First-principles data

V_Te in monoclinic Cd3Te2Se (No. 9) (Wyckoff position 4a (0.38, 0.25, 0.64)) was studied in r²SCAN+rVV10 with HSE06 band edges (remark: further charges may be stable), where its transition level ε(2+/0) measured from the VBM equals 0.80 eV and its transition level ε(2+/0) measured down from the CBM equals 0.66 eV.